Q: What does hybrid DFT (HSE06) give for Fe incorporated on the La sublattice in hexagonal La$_{2}$O$_{3}$ (space group P$\bar{3}$m1, #164) (charge +1, spin 3, about Cs symmetry, nucleus: La with 7 O at 2.33 to 2.71 Å, 3.38 Å from the atom with the most spin) (remark: hardly checked against measurements for such a metal; the isotropic part lacks core polarization)?
A: The smallest-magnitude principal value of the ¹³⁹La hyperfine tensor is 3.87 MHz, the ¹³⁹La A-tensor principal component (intermediate in magnitude) is 3.99 MHz and the largest-magnitude principal value of the ¹³⁹La hyperfine tensor is 5.63 MHz.